[scalar-relativistic CCSD(T)] free pair of neutral aluminum and osmium atoms, lowest electronic state found, relative to the separate atoms (remark: not checked against measurements): potential energy of interaction with the atoms 0.8 Å apart = 286.2 eV